Calculated properties

Calculations on tetragonal MnHf3N4 [I4/mmm, No. 139] with r2SCAN yield a volume of 11.4 Å³ per atom.